DFT (r2SCAN) predicts that monoclinic Co3Hf2Si4(001) in P2_1/c (t_film = 9.6 Å) has a surface energy per unit area of 2.4 J m⁻².
DFT (PBEsol) gives the neutral point defect Ga_In (site 1 of 2) in trigonal GaIn4ScN6 in P3 (36-site supercell, all Δμ = 0 relative to the elemental phases) an E_f of -1.0 eV.